Simulation summary

Task: estimate the DFT (r2SCAN) result for Sr2MgAu3Zn4 (P-4m2).
Answer: field gradient Vzz (Sr) 3.25 ×10²¹ V/m², field gradient's asymmetry (Sr) 0.37, quadrupole coupling size (Sr) 24.0 MHz, highest NQR line (Sr) 3.95 MHz, field gradient Vzz (Mg) -0.48 ×10²¹ V/m² and field gradient's asymmetry (Mg) 0.00

Q: What does DFT (r2SCAN) give for CaLaRhPt (Amm2)?
A: The electrons per atom (filled shells, Pt 5d) is 9.3 and the band centre from the Fermi level (filled shells, Pt 5d) is -2.86 eV.

Task: estimate the DFT (r2SCAN) result for Y2Pd4CuAs3 (P-4m2).
Answer: nearest neighbours (Pd–As) 2.38 Å, nearest neighbours (Pd–Cu) 2.48 Å and nearest neighbours (Y–As) 3.14 Å

Task: estimate the DFT (r2SCAN) result for SrCo2In5 (Immm).
Answer: volume 22.7 Å³/atom

Task: estimate the DFT (r2SCAN) result for ScFe2SiC (Cmcm).
Answer: volume 12.4 Å³/atom

Q: What does r2SCAN+rVV10 shifted to the HSE06 gap give for C12H13N3S (P-1)?
A: The refractive index at 589 nm (nearly perpendicular to the ac plane) is 1.60, the refractive index at 589 nm (at 5° from a) is 1.91 and the refractive index at 589 nm (at 4° from c) is 2.16.

Task: estimate the DFT (r2SCAN) result for Cr3IrN (Pm-3m).
Answer: plasma frequency 4.77 eV, rms Fermi velocity 4.22 ×10⁵ m/s, resistivity times mean free path 10.0 ×10⁻¹⁶ Ω m² and spin polarisation of current 14 %

Task: estimate the DFT (r2SCAN) result for Ca5Ga9 (Cmcm).
Answer: nearest neighbours (Ga–Ga) 2.61 Å and nearest neighbours (Ca–Ga) 3.05 Å

Q: What does DFT (r2SCAN) give for TiRh3Zn2 (Cmmm)?
A: The permittivity at 633 nm (ε1) is 6.6 and the permittivity at 633 nm (ε2) is 22.

Q: What does r2SCAN+rVV10 give for RbAu3Se2 (P-3m1)?
A: The energy above hull is 24 meV/atom, the cohesive energy is 3.38 eV/atom, the density is 8.30 g/cm³ and the formation energy with spin-orbit coupling is -0.417 eV/atom.

Q: What does r2SCAN+rVV10 give for SrPa2Se5 (I4/mcm)?
A: The nearest neighbours (Pa–Se) is 2.84 Å and the nearest neighbours (Sr–Se) is 3.33 Å.

Q: What does r2SCAN+rVV10 give for GaTeF (Pm)?
A: The electrons per atom (filled shells, Te 5p) is 4.0, the band centre from the valence band top (filled shells, Te 5p) is -1.93 eV, the electrons per atom (filled shells, F 2p) is 5.6 and the band centre from the valence band top (filled shells, F 2p) is -3.83 eV.

Task: estimate the DFT (r2SCAN) result for HoCr6Ge6 (Amm2).
Answer: mean Bader basin volume (Ho) 15.6 Å³, mean Bader basin volume (Cr) 12.1 Å³ and mean Bader basin volume (Ge) 19.3 Å³

Task: estimate the DFT (r2SCAN) result for Rb2Mg5Tl3 (I4/mmm).
Answer: states at the Fermi level 0.51 per eV per atom

Task: estimate the DFT (r2SCAN) result for Hf4Ni2Ga5 (P2/m).
Answer: electrons per atom (filled shells, Ga 4p) 2.3 and band centre from the Fermi level (filled shells, Ga 4p) -3.25 eV

Task: estimate the hybrid DFT (HSE06) result for Ga2BiAs (P-4m2).
Answer: theoretical band gap 0.00 eV